DFT results

Crystal & Symmetry & System & Functional & Remark & Result \\
\hline
RhSbSe$_4$ & C2/m, No. 12 & 2D sheet, N = 4 layers & HSE06+D3 & - & computed minimum vertical band gap 1.435 eV \\
SnTi$_2$ & P6$_3$/mmc, No. 194 & substitutional Zn on the Sn site (Zn$_{Sn}$), 1 out of 12 & DFT-PBEsol & - & D(E) averaged from about 0.4 eV below to about 0.4 eV above E$_F$ 0.964 states/eV per atom \\
CuMnZn$_6$ & P4/mmm, No. 123 & neutral Mn-on-Cu antisite (Mn$_{Cu}$), periodic cell with 32 atoms & r2SCAN+rVV10 & - & D(E) averaged from about 0.4 eV below to about 0.4 eV above E$_F$ 0.319 states/eV per atom; spin polarization ratio near the Fermi energy -33.39 %; total spin magnetic moment of the cell 17.31 μB; maximum atom-resolved spin moment 3.794 μB \\
Ca$_3$Zn & Cmcm, No. 63 & substitutional Zr on the Ca site (Zr$_{Ca}$) (6-fold site), 1 out of 18 & SevenNet-0 (machine-learned potential) & - & substitution energy E$_{sub}$ 1.29 eV \\
NaRbSe(100) slab & P4/nmm, No. 129 & 12.0 Å thick film & PBEsol+D3(BJ) & - & electron affinity χ 2.15 eV \\
Pd$_8$Sc$_2$Te & P4/mmm, No. 123 & neutral interstitial H atom (H$_{i}$), periodic cell with 33 atoms & SG4 & - & D(E) averaged from about 0.4 eV below to about 0.4 eV above E$_F$ 0.286 states/eV per atom \\
AlAsIn$_3$Sb$_3$ & P3m1, No. 156 & substitutional Si on the As site (Si$_{As}$), 1 out of 4 & hybrid DFT (HSE06) & - & substitution energy E$_{sub}$ 1.59 eV \\
CsH4AlO2F4 & C2/c & neutral F vacancy (site 1 of 2), 24-atom cell & DD-r2SCANH & doubtful: a label or description may not fit the structure that was computed & computed largest E$_g$ near the Fermi energy 7.186 eV; computed ε(lowest unoccupied) − ε(highest occupied) 3.616 eV \\
AsO$_8$PTl$_6$ & P3, No. 143 & - & DFT-PBEsol & - & formation enthalpy -1.32 eV per atom \\
In3SbS6 & P21/m & (010) surface, 7.7 Å film & rMS-RPBEl & - & electron affinity χ 3.96 eV \\
Mo$_3$S$_3$Se$_5$W & Pm, No. 6 & substitutional Sb on the Se site (Sb$_{Se}$) (site 4 of 5), 1 out of 10 & HSE06+D3(BJ) & doubtful & total spin magnetic moment of the cell 0.250 μB; maximum atom-resolved spin moment 0.082 μB \\
LaSSeY & R3m, No. 160 & - & rVV10 & - & D(E) averaged from about 0.2 eV below to about 0.2 eV above E$_F$ 0.463 states/eV per atom; Fermi-surface average of v$_F$ 4.636 10⁵ m/s \\
Tl$_3$Yb & - & (111) slab, thickness ≈ 8 Å, Pt substituted for the outermost Tl & hybrid DFT (HSE06) & doubtful & WF 3.86 eV \\
ZrTiSe3Te & P3m1 & - & DFT (LDA) & doubtful & D(E) averaged from about 0.4 eV below to about 0.4 eV above E$_F$ 0.323 states/eV per atom \\
Cl$_6$LaRb$_3$(010) slab & C2/m, No. 12 & 16.0 Å thick film & PET-OMAD-S (machine-learned potential) & - & surface formation energy 0.10 J/m2 \\
BeCu2I4 & I-42m & Zn substituting for Cu, 1 in 10 & DFT-PBEsol & - & computed largest E$_g$ near the Fermi energy 1.376 eV; computed ε(lowest unoccupied) − ε(highest occupied) 0.043 eV \\
Co$_2$CuPt$_3$ & P4/mmm, No. 123 & - & DFT (r2SCAN) & - & net magnetization 0.85 μB per atom \\
Ag$_2$AlMo$_{12}$Pt & P2/m, No. 10 & neutral Mo-site vacancy (V$_{Mo}$) (next to 2 Ag, 1 Al, 10 Mo and 1 Pt), periodic cell with 32 atoms & hybrid DFT (HSE06) & - & D(E) averaged from about 0.4 eV below to about 0.4 eV above E$_F$ 0.595 states/eV per atom \\
Fe6PtPdNi4 & P4mm & - & optB86b-vdW & - & D(E) averaged from about 0.4 eV below to about 0.4 eV above E$_F$ 0.832 states/eV per atom; spin polarization ratio near the Fermi energy -43.35 %; maximum atom-resolved spin moment 2.672 μB \\
Ti2TaAl9 & C2/m & - & r2SCAN+SOC & doubtful: it includes the strain energy of another functional's geometry & formation enthalpy -0.42 eV per atom \\
O$_2$SSm$_2$(10$\bar{1}$1) slab & P$\bar{3}$m1, No. 164 & 5.9 Å thick film & DFT-PBEsol & - & surface formation energy 1.35 J/m2 \\
Ba5Ga & P4/mmm & - & DFT (r2SCAN) & - & formation enthalpy -0.12 eV per atom \\
Mg2Sc2Co & I4/mmm & (001) surface, 10.0 Å film & DFT (r2SCAN) & - & mean nearest-neighbour distance 2.921 Å; film thickness measured between the outermost atomic centers 7.563 Å; shortest nearest-neighbor distance 2.726 Å \\
MoSiV$_2$ & P4$_2$/mmc, No. 131 & - & HSE12s & doubtful: the average over energy may be far from the value at the Fermi level itself, and can even change the other way & D(E) averaged from about 0.4 eV below to about 0.4 eV above E$_F$ 0.504 states/eV per atom \\